| formula | space group | functional | remark | formation energy from the elements [eV/atom] | measured |
|---|---|---|---|---|---|
| tetragonal CsZnAs | P4/nmm | optB88-vdW | - | -0.5 | - |
| Cs2SnCl3Br | I4mm | r2SCAN meta-GGA | - | -1.8 | - |
| Sb2Se2BrCl | Cm | BEEF-vdW | - | -0.6 | - |
| tetragonal Be$_2$Zn$_3$S$_4$Se | I$\bar{4}$m2 | PET-MAD-S 1.6 (machine-learned potential) | - | -1.0 | - |
| Ba2SrCu3O6 | C2/m | r²SCAN+D3(BJ)-ATM | - | -1.9 | - |
| monoclinic Sc$_5$Ru | C2/m | r2SCAN meta-GGA | - | -0.2 | - |
| Rb2KTlI4 | P2/m | r²SCAN+SOC | - | -1.6 | - |
| SrMg2Ag3 | P6/mmm | MACE-MPA-0 (machine-learned potential) | - | -0.2 | - |
| fluorite-type BaBr2 | Fm-3m | optB88-vdW | doubtful: it includes the strain energy of another functional's geometry | -2.6 | BaBr2 (Pnma): formation enthalpy = -757.3 kJ/mol, or -2.616 eV/atom (298 K) |
| tetragonal ordered Ge$_{0.5}$Sn$_{0.5}$TaC | I$\bar{4}$m2 | AM05 | - | 0.7 | - |
| Na2ZrAs2 | P-3m1 | PBEsol+SOC | - | -0.6 | - |
| rhombohedral ordered In$_{0.8}$Al$_{0.2}$As$_{0.6}$Sb$_{0.4}$ | R3m | optB88-vdW | doubtful: it includes the strain energy of another functional's geometry | -0.2 | - |
| PtNi7 | Fm-3m | RPA@PBEsol | doubtful: it includes the strain energy of another functional's geometry | -0.1 | - |
| RbK4CuSb2 | R-3m | r2SCAN meta-GGA | - | -0.5 | - |
| monoclinic ordered Ba$_{0.5}$Sr$_{0.5}$Ge$_2$P$_2$ | P2/m | HSE06 hybrid DFT | doubtful: it includes the strain energy of another functional's geometry | -0.4 | - |
| cubic RuPdAs | F$\bar{4}$3m | optB88-vdW | - | 0.0 | - |